Calculated properties

Calculations on Ni2SeS5 (P21) with GGA-PBE yield a ρ_calc of 3.01 g cm⁻³, an energy relative to competing phases of 39 meV atom⁻¹ and an E_coh per atom of 3.61 eV/atom. With r2SCAN meta-GGA, we obtain for hexagonal Pa2InC (P6_3/mmc, #194) a ρ_calc of 11.58 g cm⁻³, an energy relative to competing phases of 37 meV atom⁻¹, an E_coh per atom of 6.03 eV/atom and a density of states at the Fermi energy of 1.11 per eV per atom. Calculations on hexagonal ScMnNi4 (P6_3mc, #186) with r2SCAN meta-GGA yield a ρ_calc of 7.28 g cm⁻³, an energy relative to competing phases of 18 meV atom⁻¹, an E_coh per atom of 4.66 eV/atom and a density of states at the Fermi energy of 0.92 per eV per atom. With PET-MAD, in a cluster expansion on structures that the potential relaxed and DFT didn't, we obtain for HfTiTaB6 (P63/mmc) (pair: Ta Ti) an order–disorder transition temperature from an MLIP-based cluster expansion of 158 K, a complete disordering temperature (MLIP-based cluster expansion) of 181 K, an antisite fraction at 1000 K from an MLIP-based cluster expansion of 50 % and an ordering energy from an MLIP-based cluster expansion of 4 meV atom⁻¹. With GGA-PBE, we obtain for tetradymite Bi2Te2S (R-3m) a total magnetic moment per atom of 0.00 μ_B/atom. With r2SCAN meta-GGA, we obtain for YIr3B (Pm-3m) a V/N of 14.8 Å^3/atom. With r²SCAN+U, we obtain for triclinic SrYCoMnO6 (P-1, #2) a ρ_calc of 5.76 g cm⁻³ and an energy relative to competing phases of 39 meV atom⁻¹. Calculations on orthorhombic Sr2Fe2O5 (Cmmm, #65) with r²SCAN+U yield a formation energy from the elements of -2.38 eV/atom. Experiment gives Sr2Fe2O5 (Ima2) a formation enthalpy of -509.6 kcal/mol (298 K).